crystal; symmetry; system; functional; calculated electronic band gap [eV]
Hg₄ZnSeTe₄; I-4m2, No. 119; ε_biax = -2% in the (001) plane; vdW-DF; 0.00